First-principles data

Compound; Symmetry; System; Functional; Remark; Highest zone-center phonon [cm⁻¹]
Ni2AgGa2; P-3m1, #164; using the Pt2AgGa2 cell parameters; DFT-PBEsol; without LO-TO splitting; 171
BaLuO6I; P312, #149; biaxially strained by +3% in the (0001) plane; MACE-MPA-0 (machine-learned potential); without LO-TO splitting; 648
Y3TaO7; C2221, #20; -; DFT (r2SCAN); without LO-TO splitting; 893
AgNi2AlO4; I-42m; +2.4% biaxial strain in the (110) plane; DFT (r2SCAN); "doubtful: the cells may differ in a second way, such as a distortion that only some of them made, so their differences needn't come from the stated change; without LO-TO splitting"; 726